Simulation summary

crystal; symmetry; case; theory; remark; highest Γ-point phonon frequency [cm⁻¹]
InS2Sc; P-3m1; -; SG4; without LO-TO splitting; 319
C8H32N4O16P4; I-4; under 4 GPa; r2SCAN+D3(BJ); without LO-TO splitting; 3492